Computed values

Task: estimate the r2SCAN+rVV10//rev-vdW-DF2 result for the elementary step *Al(CH3)3F + *MoF5 → *Al(CH3)2F + *Mo(CH3)F5 on the Mo(111) surface (remark: the same calculation in rev-vdW-DF2 missed its lab check; only an estimate, as no saddle converged; further bonds break past the saddle).
Answer: ETS − EIS, with the reactants adsorbed separately as the initial state 1.85 eV

Q: What does DD-r2SCAN give for iridium incorporated on the zinc sublattice in wurtzite ZnO (P6_3mc) (net spin 0 μB at charge +3 and 1 μB at charge +2) (remark: such values missed their lab check)?
A: The vertical transition energy for radiative electron capture, initial charge state +3 is 1.08 eV and the vertical photoionisation energy for hole release from charge state +3 is 2.27 eV.

Q: What does PBEsol (partly with r2SCAN force constants) + T-matrix and Boltzmann transport give for zinc incorporated on the indium sublattice in bixbyite In2O3 (Ia-3) (C2-symmetric In site, neutral, 1 unpaired electron, 1e20 defects/cm³) (remark: the same calculation in r2SCAN missed its lab check; leaves out scattering by the defect's spin or reorientation; the change in the bonds probably reaches beyond the atoms calculated; sensitive to a small gap between the defect's levels)?
A: The κ_lat at room temperature with boundary scattering (L = 20 nm) is 3.41 W/m·K, the κ_lat at room temperature with boundary scattering (L = 100 nm) is 5.63 W/m·K and the κ_lat at room temperature with boundary scattering (L = 1000 nm) is 9.43 W/m·K.

Task: estimate the r2SCAN result for a defect pair of aluminum incorporated on the gallium sublattice and a nitrogen interstitial in wurtzite GaN (P6_3mc) (charge 0, C1 symmetry, local vibrational mode: the 6th highest of 6, in a phonon gap).
Answer: proportion of the vibrational mode's kinetic energy localised on the aluminum of the defect 0.31, proportion of the vibrational mode's kinetic energy localised on the nitrogen of the defect 0.18, fractional contribution to the kinetic energy of the mode from one nitrogen atom located 1.37 Å from the defect nitrogen 0.12, fractional contribution to the kinetic energy of the mode from one nitrogen atom located 1.90 Å from the defect aluminum 0.04, fraction of the mode's kinetic energy on a nearby Ga atom (larger contribution of 2 such atoms) 0.04 and modal KE fraction (nearby Ga, lower value of 2) 0.02

Q: What does PBEsol ΔSCF on HSE06 geometries give for an O atom (bonded to 3 Zn at 1.92 to 2.09 Å and 1 In at 2.10 Å; 2.9 Å from the defect's centre; 0.2 Å into the amorphous InGaZnO4 from the interface) at an O vacancy with added F (charge +1; 0.9 Å into the amorphous InGaZnO4 from the interface) in a stack of amorphous HfO2 on an amorphous InGaZnO4 substrate (remark: atoms' shifts narrowly missed their lab check; one small model of the interface; includes a wider rearrangement of the stack)?
A: The ΔBE(O 1s) vs. the interior mean of defect-free amorphous InGaZnO4 is -0.08 eV, the initial-state O 1s CLS vs. the mean line of the defect-free a-InGaZnO4 interior is -0.09 eV and the final-state shift ΔEFS(O 1s) vs. the mean line inside a-InGaZnO4 without the defect is 0.01 eV.

Task: estimate the rev-vdW-DF2 result for the band of the antisymmetric C-H stretch of CH3 bonded to Pt (6 modes per cell) at the reacting site after the step Pt(MeCp)Me3 → C9H15Pt* + H* (Pt(MeCp)Me3 dissociates at a C-H bond of the ring's methyl) on bare Ru(0001) (1.0 nm² cell) (remark: the product may have lower forms).
Answer: average length of the bonds undergoing the stretching vibration 1.101 Å

Task: estimate the HSE06 on r2SCAN geometries result for molybdenum-doped GeO2 in the rutile (P42/mnm) structure (Mo on 4.17% of Ge sites, 1.5×10²¹ Mo atoms per cm³) (periodic array of neutral dopants, at the undoped r2SCAN lattice, no spin-orbit coupling) (remark: not checked against measurements).
Answer: calculated mean E − E_VBM of the lowest majority-spin Mo d level in the gap 0.97 eV, calculated bottom of the lowest majority-spin Mo d level in the gap (above the valence band edge) 0.97 eV, calculated upper edge of the lowest majority-spin Mo d gap state, relative to the VBM 0.97 eV, fractional occupation of the lowest majority-channel Mo d level in the gap 100 % and share on Mo of the lowest majority-spin Mo d level in the gap 78 %

Task: estimate the r2SCAN result for an O atom (bonded to 2 Ga and 2 Zn; 2.96 Å from the defect) at interstitial H (charge +1; as a hydroxyl; nearest metals Zn at 2.3 Å, Zn at 2.4 Å, Zn at 2.5 Å, Zn at 2.6 Å and In at 2.8 Å) in amorphous InGaZnO_x (In/Ga/Zn molar ratio 1/3/6) (remark: such values missed their lab check; a learned potential made the glass; includes a lasting rearrangement of the glass).
Answer: oxygen-17 quadrupolar coupling C_Q -2.21 MHz and asymmetry parameter of the nuclear quadrupole interaction 0.54

Task: estimate the HSE06 ΔSCF on r2SCAN geometries result for a defect pair of a carbon antisite on the silicon site and magnesium incorporated on the silicon sublattice in 4H-SiC (P6_3mc) (4H polytype, charge -2, on the Si site with 4 C at 1.88 to 1.89 Å, atom: C with 3 Si at 1.80 to 1.81 Å and 1 Mg at 2.08 Å, 2.1 Å from the defect) (remark: such values missed their lab check).
Answer: C 1s binding energy shift with respect to the corresponding site in the pristine bulk -2.06 eV and ΔEB(C 1s) relative to the perfect-crystal C site average -2.09 eV

Q: What does HSE06 on r2SCAN geometries give for an O atom (bonded to 2 In and 2 Zn; 2.72 Å from the defect) at interstitial H (charge -1; as a hydroxyl; nearest metals Ga at 2.3 Å, Zn at 2.5 Å, In at 2.6 Å, In at 2.8 Å and Zn at 2.8 Å) in amorphous InGaZnO_x (In/Ga/Zn molar ratio 3/1/2) (remark: such values missed their lab check; a learned potential made the glass; it may ionize in a larger cell; metals trap two of the electrons, and in HSE06 such forms are almost never as stable as charge +1)?
A: The oxygen-17 quadrupolar coupling C_Q is -2.35 MHz.

Q: What does PBE0-D3(BJ)//ωB97X-D3(BJ) give for an intermediate of the gas-phase insertion HfI4 + GeH2 → Hf(GeH2I)I3 (singlet, with both the old and the new bonds, off the path) (remark: not checked against measurements)?
A: The enthalpy at 298 K with respect to the infinitely separated reactants is -147.9 kJ mol⁻¹.

Task: estimate the r2SCAN+rVV10 result for one Mn atom adsorbed on the Cu(110) slab with an applied equibiaxial tensile strain of 1.5% (remark: this method missed its lab check on metal adatoms).
Answer: adatom adsorption energy, E_ads = E(slab+atom) − E(slab) − E(atom) -3.149 eV

Task: estimate the r2SCAN result for interstitial La in amorphous TiB2 (relaxed from the largest voids, mean over sites) (remark: this method missed its lab check; a learned potential made the glass; other atoms move most in some hops; single hops understate the barrier to diffusion).
Answer: lowest barrier for a single hop 3.34 eV and solution energy at the easiest hop's saddle against bulk La 4.30 eV

Task: estimate the r2SCAN result for calcium diffusing by the vacancy mechanism in AuAl2 (Fm-3m) (on Al's site, paired with a vacancy of Al) (remark: not checked against measurements; may not be converged with the cell's size).
Answer: Eb(solute–vacancy), with Eb > 0 for attraction 0.75 eV

Task: estimate the r2SCAN+rVV10 result for a short-circuited Pt(111)/Hf0.5Zr0.5O2(111)/Pt(111) capacitor with the film in the ferroelectric Pca2_1 phase (6 cation planes thick, ordered alloy, fcc Pt strained to fit the film, abrupt single-domain model, polarization counted from cubic fluorite, with La in place of all the outermost cations and 1/2 O removed for each outermost cation at its top interface, polarized toward the top interface) (remark: not checked against measurements; an electrode reconstructed).
Answer: out-of-plane electric field in the film (negative when opposite to the polarization) 3.6 MV/cm

Q: What does PBEsol ΔSCF on r2SCAN geometries give for a defect pair of chlorine incorporated on the oxygen sublattice and gallium incorporated on the zirconium sublattice in monoclinic ZrO2 (P2_1/c) (charge 0, on the O site with 3 Zr at 2.05 to 2.16 Å, atom: Cl with 1 Ga at 2.31 Å, 2 Zr at 2.49 to 2.53 Å and 7 O at 2.70 to 2.97 Å, part of the defect) (remark: such values missed their lab check, which had only other elements)?
A: The Cl 2p core-level binding energy shift relative to substitutional Cl on the O site in charge state +1 is -0.36 eV.

Q: What does RPBE on rescaled r2SCAN geometries give for O trapped at a vacancy of Zr in ZrC (Fm-3m) (O next to 5 Zr, host C displaced off the lattice sites) (remark: not checked against measurements; the lone vacancy reconstructs, with host C displaced off the lattice sites)?
A: The ZPE-uncorrected E_bind(O_i–vacancy) with attraction taken as positive is 4.06 eV and the Eb(O–vacancy) for interstitial O (positive = bound, incl. r²SCAN ZPE) is 4.05 eV.

Task: estimate the ωB97X-D3(BJ) result for gaseous La(NMe2)2(OH) (name: bis(dimethylamido)(hydroxo)lanthanum).
Answer: Hirshfeld charge on La 0.94 e, Hirshfeld charge of the most electron-rich dimethylamido ligand -0.29 e, highest Hirshfeld charge on an NMe2 ligand -0.28 e and Hirshfeld charge on the hydroxyl group -0.37 e

Task: estimate the ωB97M-V//ωB97X-D3(BJ) result for an intermediate of the gas-phase ligand exchange Sc(N(CH3)2)3 + AlCl3 → Sc(N(CH3)2)2Cl + Al(N(CH3)2)Cl2 (singlet, with both the old and the new bonds) (remark: not checked against measurements).
Answer: enthalpy at 298 K with respect to the infinitely separated reactants -273.1 kJ mol⁻¹

Q: What does RPBE give for a defect pair of nitrogen incorporated on the sulfur sublattice and nitrogen incorporated on the sulfur sublattice in molybdenite (MoS2) (P6_3/mmc) (2H polytype, at the measured lattice, charge 0, D3h symmetry, local vibrational mode: the 2nd highest of 4, 2-fold degenerate) (remark: the structure may be metastable in r2SCAN)?
A: The ν_harm is 659 1/cm.

Task: estimate the r2SCAN result for an O atom (bonded to 2 In and 2 Zn; 3.39 Å from the defect) at an O vacancy with one H 2.5 Å away (charge -1; as H on metal; the missing O was bonded to 3 In and 1 Zn; the metals nearest to the vacant site are In at 1.6 Å, In at 1.8 Å, Zn at 2.7 Å, In at 2.7 Å and In at 3.3 Å) in amorphous In-Ga-Zn oxide (In:Ga:Zn = 5:1:3) (remark: not checked against measurements; a learned potential made the glass; metals trap two of the electrons, and in HSE06 such forms are almost never as stable as charge +1; without the cell's charged background, about 0.2 eV higher per unit of positive charge; with the core hole its sign may differ).
Answer: initial-state contribution to the O 1s binding energy shift from the average over O atoms in the defect-free film 0.21 eV and initial-state contribution to the O 1s binding energy shift, referenced to the same atom with no defect present -0.12 eV

Q: What does harmonic transition-state theory on rev-vdW-DF2 give for dissociation of adsorbed Si3H8 into adsorbed SiH3SiH2 and SiH3 on the Si-terminated (111) surface of C54 TiSi2 carrying 15.4 F atoms per nm² (1.36 nm² cell) (remark: this method missed its lab check on clean surfaces' barriers; the surface itself rearranges; the layer rearranges into a lower form than its reference; an adsorbed state may be short-lived; it may split as it lands; the layer has a lower arrangement that the search missed; counts from the reactant's rearranged layer; the top may be too high, as its layer is in a higher form than the reactant's; may include a further rebuilding of the surface; only an estimate, as no saddle converged)?
A: The log10(k1/s⁻¹), forward step, T = 200 °C is -19.3, the log10(k1/s⁻¹), forward step, T = 300 °C is -14.2 and the log10(k1/s⁻¹), forward step, T = 400 °C is -10.6.

Q: What does HSE06 on r2SCAN geometries give for gallium-doped InSb (F-43m) with a dopant concentration of 4.5×10²⁰ atoms/cm³ (3.12% of the indium replaced) (periodic array of neutral dopants, at the undoped r2SCAN+rVV10 lattice, no spin-orbit coupling) (remark: not checked against measurements)?
A: The shift of the valence band maximum on doping, referenced to the host atomic cores is -0.006 eV, the remaining spectral weight at the top of the valence band is 100 %, the Ga contribution to the valence band maximum is 0.4 %, the EC(doped) − EC(undoped) with the host cores aligned is -0.046 eV, the spectral weight retained by the conduction band edge is 99 % and the atom-projected weight of Ga at the conduction band edge EC is 2.3 %.

Q: What does r2SCAN give for an O vacancy plus H close to the interface between orthorhombic-phase Hf0.5Zr0.5O2(100) and amorphous SiO2 (0.7 Å into the orthorhombic Hf0.5Zr0.5O2 from interface 1) (remark: one site in one model; the defect moves or rebonds away from this site; the passivant doesn't stay bonded at the defect; includes a wider rearrangement of the stack; its depth differs with its charge; not checked against measurements)?
A: The binding energy (positive if bound) relative to a free H atom (Fermi level at the VBM of orthorhombic Hf0.5Zr0.5O2) is 4.87 eV and the binding energy (positive if bound) relative to a free H atom (Fermi level at mid-gap of orthorhombic Hf0.5Zr0.5O2) is 2.65 eV.